Simulation summary

* Sr3MgIrO6 (R-3c): PBEsol+U frequency of the strongest IR mode 566 cm⁻¹, integrated IR intensity (strongest peak) 1879 km/mol, sum of IR intensities 6876 km/mol, wavenumber of the highest-lying longitudinal polar phonon 635 cm⁻¹
* LaAgOTe (P4/nmm): r2SCAN frequency of the strongest IR mode 267 cm⁻¹, integrated IR intensity (strongest peak) 1555 km/mol, sum of IR intensities 2895 km/mol, wavenumber of the highest-lying longitudinal polar phonon 498 cm⁻¹
* Na2SrV4O12 (P4/nbm): r2SCAN frequency of the strongest IR mode 791 cm⁻¹, integrated IR intensity (strongest peak) 7577 km/mol, sum of IR intensities 13791 km/mol, wavenumber of the highest-lying longitudinal polar phonon 1014 cm⁻¹
* Cu3Mo2O9 (Pnma): r2SCAN and HSE06 frequency of the strongest IR mode 693 cm⁻¹, integrated IR intensity (strongest peak) 1738 km/mol, sum of IR intensities 9639 km/mol, wavenumber of the highest-lying longitudinal polar phonon 1013 cm⁻¹
* ZnBi2B2O7 (Pba2): r2SCAN frequency of the strongest IR mode 896 cm⁻¹, integrated IR intensity (strongest peak) 1185 km/mol, sum of IR intensities 11743 km/mol, wavenumber of the highest-lying longitudinal polar phonon 1421 cm⁻¹
* ZnMg5N4 (Pmmn): r2SCAN frequency of the strongest IR mode 419 cm⁻¹, integrated IR intensity (strongest peak) 1527 km/mol, sum of IR intensities 7890 km/mol, wavenumber of the highest-lying longitudinal polar phonon 686 cm⁻¹
* BaFe2P4O14 (C2/c): r2SCAN+U and HSE06 frequency of the strongest IR mode 1116 cm⁻¹, integrated IR intensity (strongest peak) 2700 km/mol, sum of IR intensities 19374 km/mol, wavenumber of the highest-lying longitudinal polar phonon 1244 cm⁻¹
* MgCsPO4 (P2_1/c): r2SCAN frequency of the strongest IR mode 1032 cm⁻¹, integrated IR intensity (strongest peak) 841 km/mol, sum of IR intensities 3791 km/mol, wavenumber of the highest-lying longitudinal polar phonon 1175 cm⁻¹
* CsLi2O3H3 (P2_1/m): r2SCAN frequency of the strongest IR mode 424 cm⁻¹, integrated IR intensity (strongest peak) 633 km/mol, sum of IR intensities 3059 km/mol, wavenumber of the highest-lying longitudinal polar phonon 3822 cm⁻¹
* SnRh2MgO6 (R3): r2SCAN frequency of the strongest IR mode 546 cm⁻¹, integrated IR intensity (strongest peak) 1654 km/mol, sum of IR intensities 5264 km/mol, wavenumber of the highest-lying longitudinal polar phonon 658 cm⁻¹
* SmSI (R-3m): r2SCAN+rVV10 and r2SCAN frequency of the strongest IR mode 256 cm⁻¹, integrated IR intensity (strongest peak) 602 km/mol, sum of IR intensities 801 km/mol, wavenumber of the highest-lying longitudinal polar phonon 311 cm⁻¹
* Bi7Ta3O18 (P1): r2SCAN frequency of the strongest IR mode 139 cm⁻¹, integrated IR intensity (strongest peak) 2328 km/mol, sum of IR intensities 42383 km/mol, wavenumber of the highest-lying longitudinal polar phonon 910 cm⁻¹
* GaLa3OS5 (Pnma): r2SCAN frequency of the strongest IR mode 200 cm⁻¹, integrated IR intensity (strongest peak) 760 km/mol, sum of IR intensities 6143 km/mol, wavenumber of the highest-lying longitudinal polar phonon 448 cm⁻¹
* SnMg6O8 (Fm-3m): r2SCAN frequency of the strongest IR mode 371 cm⁻¹, integrated IR intensity (strongest peak) 4204 km/mol, sum of IR intensities 8665 km/mol, wavenumber of the highest-lying longitudinal polar phonon 694 cm⁻¹
* Mo2MgLa4O12 (P-1): r2SCAN+U and HSE06 frequency of the strongest IR mode 578 cm⁻¹, integrated IR intensity (strongest peak) 1869 km/mol, sum of IR intensities 20215 km/mol, wavenumber of the highest-lying longitudinal polar phonon 737 cm⁻¹
* ZnMgO2 (R-3m): r2SCAN frequency of the strongest IR mode 356 cm⁻¹, integrated IR intensity (strongest peak) 1431 km/mol, sum of IR intensities 2491 km/mol, wavenumber of the highest-lying longitudinal polar phonon 657 cm⁻¹